When C1 Ge1 Si2 (space group P-4m2) (pressurized to 10 GPa) is calculated with GFN1-xTB (tight binding), the density of states within about 0.2 eV of the Fermi energy is 0.172 states/eV per atom and the mean Fermi velocity ⟨v<sub>F</sub>⟩ is 3.312 10⁵ m/s.